Relaxed structures from a DFT study of the reaction O-H* + O-Mg(OH)* → (O)2Mg* + H2O (condensation; following O-H* + MgCp2 → O-Mg(C5H5)* + CpH and then O-Mg(C5H5)* + H2O → O-Mg(OH)* + CpH; the grafted Mg is bonded to one O and two OH of the surface) on hydroxylated α-Al2O3(0001), with 15.3 bridging OH per nm²

They can include metastable forms, forms that only their symmetry keeps from distorting, and reference structures, such as a clean host or a free molecule. Many lattices were held, and may come from another functional. Learned potentials proposed many of the starting structures, and made any amorphous part.

A slab (49 Al, 5 C, 25 H, 1 Mg and 84 O atoms), relaxed in r2SCAN+rVV10 with the first 35 atoms held:
164
Lattice="12.5758 0 0 -6.2879 10.891 0 0 0 22.5" pbc="T T F"
Al 0.001 0 6
Al 8.085 1.556 6
Al 3.594 3.112 6
Al -0.897 4.668 6
Al 7.187 6.224 6
Al 2.696 7.78 6
Al -1.796 9.335 6
O 11.002 0.59 6.137
O 1.299 1.069 6.137
O 3.871 1.453 6.137
O 6.511 2.146 6.137
O 9.383 2.625 6.137
O -0.621 3.009 6.137
O 2.019 3.702 6.137
O 4.892 4.181 6.137
O 7.464 4.565 6.137
O -2.472 5.258 6.137
O 0.401 5.737 6.137
O 2.972 6.121 6.137
O 5.612 6.814 6.137
O -4.091 7.293 6.137
O -1.519 7.677 6.137
O 1.121 8.369 6.137
O 3.994 8.848 6.137
O 6.565 9.233 6.137
O -3.37 9.925 6.137
O -0.498 10.404 6.137
O 2.074 10.789 6.137
Al 5.391 1.038 7.002
Al 0.899 2.594 7.002
Al 8.984 4.149 7.002
Al 4.492 5.705 7.002
Al 0.001 7.261 7.002
Al -4.491 8.817 7.002
Al 3.594 10.373 7.002
Al 2.695 0.522 7.278
Al 10.781 2.076 7.278
Al 6.285 3.632 7.279
Al 1.798 5.185 7.281
Al -2.692 6.741 7.277
Al 5.39 8.299 7.278
Al 0.898 9.853 7.278
O 4.276 0.065 8.276
O 6.787 0.559 8.277
O 9.596 0.931 8.279
O -0.216 1.621 8.277
O 2.299 2.11 8.272
O 5.105 2.488 8.279
O 7.866 3.181 8.281
O 10.38 3.671 8.275
O 0.615 4.041 8.271
O 3.379 4.738 8.281
O 5.89 5.232 8.278
O 8.7 5.599 8.276
O -1.112 6.287 8.279
O 1.398 6.782 8.275
O 4.211 7.16 8.281
O 6.968 7.845 8.283
O -3.094 8.337 8.274
O -0.283 8.711 8.274
O 2.48 9.404 8.282
O 4.99 9.895 8.277
O -4.774 10.265 8.275
Al 0.003 0.001 9.147
Al 8.083 1.557 9.143
Al 7.187 6.221 9.144
Al 2.695 7.778 9.147
Al -1.793 9.332 9.143
Al 3.589 3.111 9.168
Al -0.889 4.662 9.153
Al 5.379 1.041 9.603
Al 0.902 2.594 9.608
Al 8.986 4.152 9.601
Al 4.476 5.708 9.616
Al 0.003 7.246 9.609
Al -4.491 8.821 9.601
Al 3.589 10.377 9.608
O 2.208 3.575 10.443
O 8.35 0.127 10.467
O 11.185 0.477 10.465
O 1.114 0.961 10.461
O 3.877 1.671 10.469
O 6.693 2.036 10.464
O 9.197 2.518 10.454
O -0.626 3.227 10.454
O 4.716 4.083 10.454
O 7.461 4.802 10.46
O -2.285 5.142 10.459
O 0.222 5.62 10.468
O 2.969 6.368 10.467
O 5.783 6.701 10.497
O 8.303 7.187 10.453
O -1.521 7.895 10.452
O 1.3 8.269 10.451
O 3.806 8.753 10.478
O 6.565 9.461 10.453
O -3.186 9.809 10.46
O -0.692 10.3 10.463
Al 2.707 0.52 11.386
Al 10.784 2.073 11.38
Al 6.283 3.643 11.352
Al 1.828 5.155 11.432
Al -2.679 6.728 11.378
Al 5.4 8.319 11.37
Al 0.885 9.857 11.368
Al -0.013 0.032 11.715
Al 8.073 1.591 11.703
Al -0.912 4.682 11.721
Al 7.199 6.272 11.709
Al 2.642 7.799 11.704
Al -1.834 9.322 11.707
Al 3.566 3.158 11.761
O -0.277 8.9 12.545
H 4.895 0.424 12.638
O 6.886 0.506 12.614
O 9.593 1.092 12.561
O -0.429 1.544 12.62
O 2.469 1.965 12.61
H 0.31 2.179 12.645
O 5.143 2.817 12.621
O 7.682 3.126 12.592
O 10.515 3.551 12.59
H 8.462 3.711 12.603
O 0.597 4.183 12.568
O 3.135 4.648 12.581
O 8.722 5.764 12.553
O -1.318 6.206 12.618
O 1.511 6.688 12.597
H -0.54 6.793 12.634
O 6.768 7.784 12.603
O -2.952 8.2 12.596
H 7.512 8.413 12.641
O 2.251 9.343 12.611
O 5.158 9.782 12.617
H 2.992 9.975 12.626
O -4.765 10.427 12.561
O -2.227 10.828 12.638
O 6.111 5.15 12.676
O 4.185 7.39 12.661
H 5.551 2.009 12.943
H 7.264 0.206 13.448
H -1.682 3.287 13.434
H 6.621 4.679 13.354
H -2.575 7.926 13.436
H 4.211 7.968 13.437
H 5.607 9.501 13.422
H 9.773 1.342 13.468
H 2.846 1.727 13.461
H 0.874 4.357 13.468
H 8.896 6.006 13.463
H 1.813 6.452 13.482
H -0.085 9.052 13.47
H -4.601 10.704 13.464
Mg 4.388 5.589 13.62
C 3.163 6.174 15.717
C 5.454 6.222 15.71
H 6.475 6.58 15.691
C 4.294 7.026 15.674
H 4.271 8.111 15.665
H 3.009 3.952 15.837
H 5.691 4.001 15.846
C 3.627 4.84 15.797
C 5.04 4.866 15.787
H 2.127 6.493 15.759

A slab (49 Al, 5 C, 25 H, 1 Mg and 84 O atoms), relaxed in r2SCAN+rVV10 with the first 35 atoms held:
164
Lattice="12.5758 0 0 -6.2879 10.891 0 0 0 22.5" pbc="T T F"
Al 0.001 0 6
Al 8.085 1.556 6
Al 3.594 3.112 6
Al -0.897 4.668 6
Al 7.187 6.224 6
Al 2.696 7.78 6
Al -1.796 9.335 6
O 11.002 0.59 6.137
O 1.299 1.069 6.137
O 3.871 1.453 6.137
O 6.511 2.146 6.137
O 9.383 2.625 6.137
O -0.621 3.009 6.137
O 2.019 3.702 6.137
O 4.892 4.181 6.137
O 7.464 4.565 6.137
O -2.472 5.258 6.137
O 0.401 5.737 6.137
O 2.972 6.121 6.137
O 5.612 6.814 6.137
O -4.091 7.293 6.137
O -1.519 7.677 6.137
O 1.121 8.369 6.137
O 3.994 8.848 6.137
O 6.565 9.233 6.137
O -3.37 9.925 6.137
O -0.498 10.404 6.137
O 2.074 10.789 6.137
Al 5.391 1.038 7.002
Al 0.899 2.594 7.002
Al 8.984 4.149 7.002
Al 4.492 5.705 7.002
Al 0.001 7.261 7.002
Al -4.491 8.817 7.002
Al 3.594 10.373 7.002
Al 2.695 0.522 7.278
Al 10.781 2.076 7.278
Al 6.285 3.632 7.28
Al 1.798 5.185 7.281
Al -2.692 6.742 7.277
Al 5.39 8.299 7.278
Al 0.898 9.854 7.277
O 4.276 0.065 8.276
O 6.787 0.559 8.277
O 9.596 0.932 8.279
O -0.216 1.62 8.277
O 2.299 2.11 8.272
O 5.105 2.488 8.279
O 7.866 3.182 8.281
O 10.38 3.671 8.275
O 0.614 4.041 8.271
O 3.379 4.738 8.281
O 5.89 5.232 8.278
O 8.7 5.599 8.277
O -1.112 6.287 8.279
O 1.398 6.782 8.275
O 4.211 7.16 8.281
O 6.967 7.845 8.283
O -3.094 8.337 8.274
O -0.283 8.711 8.274
O 2.48 9.405 8.282
O 4.99 9.895 8.277
O -4.774 10.265 8.275
Al 0.002 0.001 9.146
Al 8.083 1.557 9.143
Al 7.187 6.222 9.144
Al 2.695 7.778 9.146
Al -1.793 9.332 9.143
Al 3.589 3.111 9.168
Al -0.889 4.662 9.153
Al 5.379 1.042 9.603
Al 0.902 2.594 9.608
Al 8.985 4.153 9.602
Al 4.476 5.708 9.616
Al 0.003 7.247 9.609
Al -4.491 8.821 9.601
Al 3.589 10.377 9.607
O 2.208 3.575 10.442
O 8.35 0.128 10.467
O 11.185 0.477 10.465
O 1.114 0.961 10.461
O 3.878 1.671 10.47
O 6.692 2.037 10.464
O 9.197 2.519 10.454
O -0.626 3.227 10.454
O 4.716 4.083 10.455
O 7.46 4.802 10.461
O -2.285 5.142 10.459
O 0.221 5.62 10.468
O 2.968 6.369 10.466
O 5.783 6.702 10.497
O 8.303 7.188 10.453
O -1.521 7.895 10.452
O 1.3 8.269 10.45
O 3.806 8.754 10.477
O 6.565 9.462 10.452
O -3.186 9.809 10.46
O -0.692 10.301 10.462
Al 2.707 0.52 11.387
Al 10.784 2.073 11.38
Al 6.282 3.644 11.353
Al 1.828 5.155 11.43
Al -2.679 6.729 11.379
Al 5.4 8.319 11.369
Al 0.885 9.858 11.368
Al -0.013 0.032 11.714
Al 8.073 1.593 11.703
Al -0.912 4.682 11.722
Al 7.198 6.273 11.709
Al 2.642 7.799 11.703
Al -1.834 9.323 11.706
Al 3.566 3.158 11.761
O -0.277 8.902 12.545
H 4.894 0.426 12.638
O 6.885 0.508 12.614
O 9.592 1.093 12.562
O -0.429 1.544 12.62
O 2.468 1.965 12.609
H 0.31 2.179 12.645
O 5.142 2.819 12.622
O 7.682 3.127 12.592
O 10.515 3.551 12.591
H 8.461 3.713 12.601
O 0.598 4.183 12.567
O 3.134 4.648 12.579
O 8.721 5.765 12.554
O -1.316 6.206 12.618
O 1.511 6.689 12.597
H -0.538 6.791 12.634
O 6.769 7.786 12.603
O -2.949 8.2 12.597
H 7.513 8.414 12.639
O 2.252 9.344 12.61
O 5.157 9.783 12.616
H 2.992 9.977 12.625
O -4.766 10.426 12.561
O -2.227 10.828 12.637
O 6.109 5.154 12.68
O 4.186 7.392 12.66
H 5.551 2.012 12.947
H 7.262 0.211 13.449
H -1.682 3.288 13.434
H 6.618 4.683 13.358
H -2.566 7.926 13.434
H 4.205 7.975 13.431
H 5.606 9.503 13.421
H 9.771 1.347 13.468
H 2.844 1.728 13.461
H 0.879 4.351 13.467
H 8.889 6.01 13.465
H 1.809 6.447 13.482
H -0.085 9.054 13.47
H -4.602 10.698 13.466
Mg 4.381 5.59 13.624
H 3.547 8.008 15.631
H 1.973 5.835 15.749
C 3.057 5.835 15.718
C 5.235 6.547 15.707
C 3.889 6.979 15.665
H 6.111 7.183 15.683
C 3.888 4.694 15.806
C 5.233 5.132 15.797
H 3.555 3.666 15.867
H 6.106 4.495 15.882

A slab (49 Al, 5 C, 25 H, 1 Mg and 84 O atoms), relaxed in r2SCAN+rVV10 with the first 35 atoms held:
164
Lattice="12.5758 0 0 -6.2879 10.891 0 0 0 22.5" pbc="T T F"
Al 0.001 0 6
Al 8.085 1.556 6
Al 3.594 3.112 6
Al -0.897 4.668 6
Al 7.187 6.224 6
Al 2.696 7.78 6
Al -1.796 9.335 6
O 11.002 0.59 6.137
O 1.299 1.069 6.137
O 3.871 1.453 6.137
O 6.511 2.146 6.137
O 9.383 2.625 6.137
O -0.621 3.009 6.137
O 2.019 3.702 6.137
O 4.892 4.181 6.137
O 7.464 4.565 6.137
O -2.472 5.258 6.137
O 0.401 5.737 6.137
O 2.972 6.121 6.137
O 5.612 6.814 6.137
O -4.091 7.293 6.137
O -1.519 7.677 6.137
O 1.121 8.369 6.137
O 3.994 8.848 6.137
O 6.565 9.233 6.137
O -3.37 9.925 6.137
O -0.498 10.404 6.137
O 2.074 10.789 6.137
Al 5.391 1.038 7.002
Al 0.899 2.594 7.002
Al 8.984 4.149 7.002
Al 4.492 5.705 7.002
Al 0.001 7.261 7.002
Al -4.491 8.817 7.002
Al 3.594 10.373 7.002
Al 2.695 0.522 7.278
Al 10.782 2.076 7.278
Al 6.285 3.632 7.28
Al 1.798 5.185 7.28
Al -2.692 6.741 7.277
Al 5.39 8.299 7.278
Al 0.898 9.853 7.277
O 4.276 0.065 8.276
O 6.787 0.559 8.277
O 9.596 0.931 8.279
O -0.216 1.62 8.277
O 2.299 2.11 8.272
O 5.105 2.488 8.279
O 7.866 3.181 8.281
O 10.38 3.671 8.275
O 0.615 4.041 8.271
O 3.379 4.738 8.281
O 5.89 5.232 8.278
O 8.7 5.599 8.277
O -1.112 6.287 8.279
O 1.398 6.782 8.275
O 4.211 7.16 8.281
O 6.967 7.845 8.283
O -3.094 8.337 8.274
O -0.283 8.711 8.274
O 2.481 9.404 8.282
O 4.99 9.895 8.278
O -4.774 10.265 8.275
Al 0.003 0.001 9.147
Al 8.083 1.557 9.142
Al 7.187 6.222 9.145
Al 2.695 7.778 9.146
Al -1.793 9.332 9.143
Al 3.589 3.11 9.168
Al -0.889 4.662 9.153
Al 5.379 1.041 9.602
Al 0.902 2.594 9.608
Al 8.986 4.152 9.602
Al 4.476 5.708 9.616
Al 0.003 7.246 9.609
Al -4.491 8.821 9.601
Al 3.589 10.377 9.607
O 2.209 3.576 10.443
O 1.3 8.269 10.45
O 8.351 0.127 10.467
O 11.185 0.477 10.465
O 1.114 0.961 10.461
O 3.877 1.671 10.469
O 6.693 2.036 10.464
O 9.198 2.518 10.454
O -0.626 3.227 10.454
O 4.716 4.083 10.454
O 7.461 4.802 10.46
O -2.285 5.142 10.459
O 0.222 5.62 10.468
O 2.969 6.369 10.467
O 5.783 6.701 10.498
O 8.303 7.187 10.454
O -1.521 7.895 10.452
O 3.807 8.753 10.478
O 6.565 9.461 10.453
O -3.186 9.809 10.46
O -0.692 10.301 10.462
Al 2.707 0.52 11.386
Al 10.785 2.073 11.38
Al 6.283 3.643 11.351
Al 1.829 5.155 11.432
Al -2.679 6.728 11.379
Al 5.4 8.319 11.37
Al 0.885 9.857 11.367
Al -0.012 0.032 11.715
Al 8.074 1.591 11.702
Al -0.912 4.682 11.721
Al 7.198 6.272 11.71
Al 2.642 7.799 11.703
Al -1.834 9.322 11.706
Al 3.566 3.158 11.761
O -0.277 8.9 12.545
H 4.895 0.424 12.639
O 6.886 0.506 12.614
O 9.594 1.091 12.561
O -0.428 1.544 12.62
O 2.469 1.965 12.609
H 0.311 2.179 12.645
O 5.144 2.815 12.62
O 7.683 3.126 12.591
O 10.515 3.551 12.59
H 8.463 3.711 12.601
O 0.598 4.183 12.567
O 3.136 4.648 12.581
O 8.721 5.764 12.555
O -1.317 6.206 12.618
O 1.511 6.689 12.596
H -0.539 6.793 12.634
O 6.768 7.784 12.606
O -2.95 8.199 12.596
H 7.512 8.412 12.642
O 2.251 9.344 12.61
O 5.159 9.781 12.618
H 2.992 9.977 12.625
O -4.765 10.426 12.561
O -2.227 10.827 12.638
O 6.11 5.149 12.679
O 4.184 7.391 12.662
H 5.552 2.006 12.939
H 7.265 0.206 13.447
H -1.683 3.287 13.434
H 6.622 4.678 13.354
H -2.57 7.925 13.435
H 4.212 7.972 13.435
H 5.61 9.499 13.42
H 9.773 1.341 13.468
H 2.844 1.73 13.462
H 0.872 4.36 13.468
H 8.892 6.01 13.465
H 1.813 6.458 13.482
H -0.086 9.055 13.469
H -4.599 10.701 13.464
Mg 4.386 5.59 13.623
C 5.487 5.918 15.744
C 3.264 6.47 15.691
C 4.58 6.998 15.673
H 2.349 7.051 15.698
H 4.847 8.049 15.659
H 2.535 4.365 15.814
C 4.734 4.717 15.809
C 3.363 5.063 15.783
H 6.567 5.999 15.772
H 5.137 3.715 15.883

A slab (49 Al, 5 C, 25 H, 1 Mg and 84 O atoms), relaxed in r2SCAN+rVV10 with the first 35 atoms held:
164
Lattice="12.5758 0 0 -6.2879 10.891 0 0 0 22.5" pbc="T T F"
Al 0.001 0 6
Al 8.085 1.556 6
Al 3.594 3.112 6
Al -0.897 4.668 6
Al 7.187 6.224 6
Al 2.696 7.78 6
Al -1.796 9.335 6
O 11.002 0.59 6.137
O 1.299 1.069 6.137
O 3.871 1.453 6.137
O 6.511 2.146 6.137
O 9.383 2.625 6.137
O -0.621 3.009 6.137
O 2.019 3.702 6.137
O 4.892 4.181 6.137
O 7.464 4.565 6.137
O -2.472 5.258 6.137
O 0.401 5.737 6.137
O 2.972 6.121 6.137
O 5.612 6.814 6.137
O -4.091 7.293 6.137
O -1.519 7.677 6.137
O 1.121 8.369 6.137
O 3.994 8.848 6.137
O 6.565 9.233 6.137
O -3.37 9.925 6.137
O -0.498 10.404 6.137
O 2.074 10.788 6.137
Al 5.39 1.038 7.002
Al 0.899 2.594 7.002
Al 8.984 4.149 7.002
Al 4.492 5.705 7.002
Al 0.001 7.261 7.002
Al -4.49 8.817 7.002
Al 3.594 10.373 7.002
Al 2.696 0.521 7.278
Al 10.781 2.076 7.279
Al 6.286 3.63 7.279
Al 1.797 5.185 7.281
Al -2.692 6.742 7.278
Al 5.389 8.299 7.278
Al 0.897 9.854 7.278
O 4.276 0.065 8.277
O 6.788 0.558 8.274
O 9.598 0.932 8.278
O -0.217 1.623 8.277
O 2.296 2.112 8.271
O 5.105 2.488 8.276
O 7.867 3.181 8.281
O 10.379 3.672 8.277
O 0.613 4.043 8.273
O 3.379 4.737 8.282
O 5.89 5.231 8.279
O 8.699 5.599 8.278
O -1.113 6.289 8.28
O 1.398 6.781 8.277
O 4.211 7.158 8.282
O 6.967 7.845 8.284
O -3.094 8.337 8.276
O -0.282 8.71 8.274
O 2.482 9.402 8.28
O 4.991 9.895 8.278
O -4.774 10.266 8.275
Al 0.003 0.003 9.146
Al 8.084 1.553 9.146
Al 7.187 6.221 9.141
Al 2.695 7.778 9.144
Al -1.791 9.333 9.147
Al 3.589 3.107 9.162
Al -0.892 4.665 9.156
Al 5.378 1.038 9.605
Al 0.896 2.598 9.607
Al 8.984 4.15 9.605
Al 4.476 5.703 9.615
Al 0 7.251 9.611
Al -4.487 8.824 9.601
Al 3.591 10.376 9.607
O 2.202 3.584 10.444
O 8.358 0.121 10.459
O 11.186 0.477 10.465
O 1.111 0.964 10.458
O 3.871 1.681 10.461
O 6.697 2.028 10.456
O 9.192 2.519 10.462
O -0.63 3.232 10.456
O 4.716 4.077 10.456
O 7.456 4.794 10.467
O -2.291 5.148 10.463
O 0.217 5.624 10.471
O 2.97 6.364 10.47
O 5.779 6.697 10.499
O 8.298 7.187 10.454
O -1.52 7.902 10.456
O 1.302 8.268 10.452
O 3.812 8.75 10.476
O 6.568 9.462 10.453
O -3.185 9.815 10.46
O -0.687 10.3 10.458
Al 6.281 3.611 11.349
Al 2.703 0.526 11.382
Al 10.78 2.076 11.382
Al 1.82 5.161 11.435
Al -2.683 6.744 11.38
Al 5.406 8.321 11.362
Al 0.89 9.856 11.379
Al -0.014 0.037 11.714
Al 8.063 1.573 11.714
Al -0.922 4.69 11.724
Al 7.191 6.26 11.7
Al 2.646 7.795 11.697
Al -1.823 9.358 11.715
Al 3.545 3.17 11.75
O 6.934 0.449 12.602
H 4.824 0.6 12.637
O 9.602 1.092 12.559
O -0.43 1.548 12.621
O 2.441 1.979 12.6
H 0.314 2.177 12.644
O 5.12 2.68 12.554
O 7.664 3.11 12.609
O 10.509 3.556 12.594
H 8.447 3.692 12.614
O 0.59 4.192 12.57
O 3.135 4.652 12.593
O 8.711 5.773 12.562
O -1.328 6.215 12.621
O 1.511 6.689 12.592
H -0.56 6.815 12.641
O 6.765 7.771 12.605
O -2.949 8.224 12.597
H 7.518 8.39 12.642
O -0.281 8.889 12.558
O 2.271 9.324 12.615
O 5.167 9.777 12.622
H 3.002 9.967 12.622
O -4.768 10.429 12.559
O -2.218 10.876 12.621
O 6.1 5.12 12.679
O 4.185 7.399 12.672
H 7.317 0.162 13.436
H 2.825 1.716 13.441
H -1.686 3.288 13.435
H 6.661 4.727 13.364
H -2.56 7.943 13.431
H 4.201 8.027 13.407
H 5.642 9.495 13.412
H 9.785 1.327 13.469
H 5.322 2.837 13.479
H 0.86 4.36 13.473
H 8.884 6.039 13.466
H 1.792 6.458 13.483
H -0.118 9.136 13.469
H -4.594 10.702 13.461
Mg 4.384 5.62 13.614
C 5.095 4.674 15.733
C 3.257 6.038 15.75
C 5.548 6.02 15.705
H 6.579 6.35 15.69
C 4.414 6.859 15.718
H 4.425 7.943 15.744
H 3.035 3.823 15.791
H 5.724 3.793 15.782
C 3.681 4.69 15.771
H 2.232 6.387 15.817

A slab (49 Al, 21 H, 1 Mg and 85 O atoms), relaxed in r2SCAN+rVV10 with the first 35 atoms held:
156
Lattice="12.5758 0 0 -6.2879 10.891 0 0 0 22.5" pbc="T T F"
Al 0.001 0 6
Al 8.085 1.556 6
Al 3.594 3.112 6
Al -0.897 4.668 6
Al 7.187 6.224 6
Al 2.696 7.78 6
Al -1.796 9.335 6
O 11.002 0.59 6.137
O 1.299 1.069 6.137
O 3.871 1.453 6.137
O 6.511 2.146 6.137
O 9.383 2.625 6.137
O -0.621 3.009 6.137
O 2.019 3.702 6.137
O 4.892 4.181 6.137
O 7.464 4.565 6.137
O -2.472 5.258 6.137
O 0.401 5.737 6.137
O 2.972 6.121 6.137
O 5.612 6.814 6.137
O -4.091 7.293 6.137
O -1.519 7.677 6.137
O 1.121 8.369 6.137
O 3.994 8.848 6.137
O 6.565 9.233 6.137
O -3.37 9.925 6.137
O -0.498 10.404 6.137
O 2.074 10.788 6.137
Al 5.39 1.038 7.002
Al 0.899 2.594 7.002
Al 8.984 4.149 7.002
Al 4.492 5.705 7.002
Al 0.001 7.261 7.002
Al -4.49 8.817 7.002
Al 3.594 10.373 7.002
Al 2.695 0.521 7.278
Al 10.782 2.076 7.278
Al 6.285 3.633 7.28
Al 1.798 5.185 7.281
Al -2.693 6.742 7.278
Al 5.389 8.3 7.28
Al 0.898 9.853 7.277
O 4.276 0.065 8.277
O 6.786 0.56 8.277
O 9.596 0.933 8.278
O -0.215 1.621 8.277
O 2.299 2.11 8.272
O 5.105 2.489 8.281
O 7.866 3.182 8.282
O 10.38 3.671 8.275
O 0.616 4.042 8.272
O 3.38 4.738 8.282
O 5.89 5.232 8.281
O 8.699 5.599 8.278
O -1.111 6.286 8.28
O 1.399 6.782 8.276
O 4.211 7.158 8.282
O 6.966 7.845 8.284
O -3.094 8.336 8.273
O -0.282 8.711 8.274
O 2.479 9.406 8.28
O 4.99 9.896 8.275
O -4.774 10.265 8.276
Al 0.001 0.001 9.149
Al 8.084 1.557 9.141
Al 7.185 6.223 9.147
Al 2.696 7.779 9.149
Al -1.793 9.33 9.142
Al 3.587 3.112 9.166
Al -0.888 4.661 9.153
Al 5.379 1.039 9.601
Al 0.902 2.593 9.609
Al 8.986 4.154 9.601
Al 4.476 5.712 9.619
Al 0.005 7.245 9.609
Al -4.495 8.822 9.603
Al 3.59 10.378 9.607
O 2.209 3.572 10.444
O 1.3 8.267 10.449
O 8.35 0.131 10.464
O 11.186 0.481 10.461
O 1.115 0.959 10.462
O 3.88 1.67 10.472
O 6.691 2.036 10.465
O 9.196 2.52 10.453
O -0.625 3.228 10.454
O 4.716 4.087 10.463
O 7.461 4.804 10.465
O -2.284 5.143 10.458
O 0.224 5.621 10.473
O 2.967 6.362 10.472
O 5.783 6.7 10.505
O 8.304 7.189 10.453
O -1.519 7.894 10.451
O 3.802 8.754 10.467
O 6.562 9.462 10.454
O -3.184 9.806 10.459
O -0.691 10.3 10.462
Al 6.285 3.641 11.343
Al 2.706 0.511 11.386
Al 10.785 2.073 11.379
Al 1.828 5.151 11.444
Al -2.677 6.73 11.377
Al 5.391 8.329 11.388
Al 0.887 9.858 11.364
Al -0.011 0.033 11.718
Al 8.075 1.59 11.702
Al -0.914 4.683 11.719
Al 7.203 6.284 11.713
Al 2.644 7.806 11.706
Al -1.83 9.319 11.706
Al 3.565 3.138 11.757
O -0.271 8.899 12.539
H 4.9 0.414 12.646
O 6.882 0.512 12.613
O 9.593 1.098 12.559
O -0.427 1.549 12.619
O 2.467 1.951 12.607
H 0.31 2.187 12.644
O 5.149 2.818 12.628
O 7.688 3.13 12.591
O 10.512 3.553 12.588
H 8.477 3.704 12.59
O 0.59 4.182 12.573
O 3.12 4.607 12.6
O 8.727 5.768 12.554
O -1.314 6.207 12.618
O 1.534 6.685 12.617
H -0.535 6.791 12.633
O 4.195 7.414 12.622
O 6.768 7.79 12.609
O -2.944 8.199 12.598
O 2.245 9.351 12.602
O 5.144 9.802 12.603
H 3.002 9.964 12.628
O -4.763 10.419 12.558
O -2.225 10.823 12.64
O 6.139 5.15 12.713
H 7.502 8.428 12.654
H 5.563 1.998 12.915
H 6.685 4.638 13.332
H 7.261 0.201 13.442
H -1.681 3.286 13.428
H -2.553 7.922 13.431
H 5.506 9.518 13.448
H 9.776 1.336 13.469
H 2.837 1.712 13.46
H 0.85 4.385 13.472
Mg 4.39 5.615 13.511
H 8.898 6.026 13.46
H 1.855 6.495 13.508
H 4.188 7.8 13.519
H -0.058 9.018 13.465
H -4.598 10.682 13.465
O 4.003 6.555 15.073
H 3.992 6.448 16.02

A slab (49 Al, 21 H, 1 Mg and 85 O atoms), relaxed in r2SCAN+rVV10 with the first 35 atoms held:
156
Lattice="12.5758 0 0 -6.2879 10.891 0 0 0 22.5" pbc="T T F"
Al 0.001 0 6
Al 8.085 1.556 6
Al 3.594 3.112 6
Al -0.897 4.668 6
Al 7.187 6.224 6
Al 2.696 7.78 6
Al -1.796 9.335 6
O 11.002 0.59 6.137
O 1.299 1.069 6.137
O 3.871 1.453 6.137
O 6.511 2.146 6.137
O 9.383 2.625 6.137
O -0.621 3.009 6.137
O 2.019 3.702 6.137
O 4.892 4.181 6.137
O 7.464 4.565 6.137
O -2.472 5.258 6.137
O 0.401 5.737 6.137
O 2.972 6.121 6.137
O 5.612 6.814 6.137
O -4.091 7.293 6.137
O -1.519 7.677 6.137
O 1.121 8.369 6.137
O 3.994 8.848 6.137
O 6.565 9.233 6.137
O -3.37 9.925 6.137
O -0.498 10.404 6.137
O 2.074 10.788 6.137
Al 5.39 1.038 7.002
Al 0.899 2.594 7.002
Al 8.984 4.149 7.002
Al 4.492 5.705 7.002
Al 0.001 7.261 7.002
Al -4.49 8.817 7.002
Al 3.594 10.373 7.002
Al 2.695 0.521 7.278
Al 10.781 2.076 7.278
Al 6.286 3.631 7.28
Al 1.797 5.185 7.282
Al -2.692 6.742 7.278
Al 5.389 8.3 7.279
Al 0.898 9.854 7.277
O 4.276 0.065 8.276
O 6.787 0.559 8.273
O 9.598 0.934 8.276
O -0.217 1.623 8.277
O 2.296 2.112 8.271
O 5.105 2.489 8.279
O 7.867 3.182 8.282
O 10.38 3.673 8.277
O 0.614 4.043 8.273
O 3.38 4.736 8.285
O 5.89 5.23 8.283
O 8.698 5.599 8.279
O -1.112 6.288 8.281
O 1.4 6.781 8.277
O 4.211 7.156 8.283
O 6.966 7.845 8.284
O -3.095 8.336 8.275
O -0.282 8.71 8.273
O 2.481 9.403 8.277
O 4.991 9.896 8.275
O -4.774 10.265 8.275
Al 0.002 0.003 9.147
Al 8.085 1.554 9.143
Al 7.185 6.223 9.145
Al 2.696 7.779 9.146
Al -1.792 9.331 9.145
Al 3.586 3.107 9.163
Al -0.89 4.665 9.155
Al 5.379 1.038 9.602
Al 0.896 2.597 9.608
Al 8.986 4.152 9.604
Al 4.475 5.705 9.618
Al 0.003 7.249 9.611
Al -4.492 8.824 9.603
Al 3.592 10.377 9.605
O 2.202 3.581 10.447
O 8.358 0.125 10.456
O 11.187 0.481 10.46
O 1.112 0.962 10.458
O 3.869 1.677 10.458
O 6.701 2.028 10.452
O 9.193 2.521 10.461
O -0.629 3.233 10.456
O 4.716 4.078 10.47
O 7.458 4.797 10.473
O -2.29 5.149 10.462
O 0.219 5.626 10.475
O 2.969 6.358 10.477
O 5.78 6.695 10.507
O 8.3 7.189 10.454
O -1.518 7.902 10.454
O 1.302 8.267 10.45
O 3.807 8.751 10.463
O 6.564 9.463 10.452
O -3.183 9.811 10.458
O -0.686 10.301 10.457
Al 6.289 3.612 11.338
Al 2.703 0.517 11.379
Al 10.782 2.076 11.38
Al 1.819 5.157 11.449
Al -2.681 6.745 11.379
Al 5.396 8.331 11.38
Al 0.893 9.858 11.373
Al -0.012 0.038 11.717
Al 8.068 1.571 11.709
Al -0.924 4.691 11.723
Al 7.195 6.273 11.707
Al 2.645 7.803 11.699
Al -1.818 9.351 11.712
Al 3.543 3.15 11.752
O 5.136 2.696 12.537
O 6.932 0.459 12.608
H 4.843 0.574 12.614
O 9.603 1.098 12.556
O -0.428 1.553 12.619
O 2.443 1.962 12.599
H 0.313 2.186 12.643
O 7.671 3.111 12.609
O 10.505 3.558 12.592
H 8.464 3.681 12.61
O 0.582 4.191 12.577
O 3.117 4.611 12.616
O 8.716 5.779 12.565
O -1.324 6.216 12.621
O 1.534 6.686 12.611
H -0.554 6.813 12.639
O 4.197 7.421 12.627
O 6.764 7.78 12.607
O -2.941 8.222 12.6
O -0.274 8.888 12.551
O 2.264 9.334 12.605
O 5.15 9.8 12.605
H 3.016 9.952 12.623
O -4.765 10.421 12.554
O -2.213 10.869 12.62
O 6.128 5.123 12.719
H 7.505 8.411 12.653
H 6.723 4.684 13.345
H 7.34 0.145 13.42
H 2.808 1.694 13.446
H 5.431 2.603 13.441
H -1.685 3.289 13.43
H -2.54 7.939 13.427
H 5.534 9.516 13.441
H 9.792 1.321 13.468
H 0.836 4.391 13.478
Mg 4.383 5.648 13.506
H 8.884 6.063 13.464
H 1.829 6.503 13.511
H 4.195 7.856 13.497
H -0.096 9.109 13.466
H -4.593 10.673 13.462
O 4.091 6.505 15.124
H 4.053 6.356 16.064
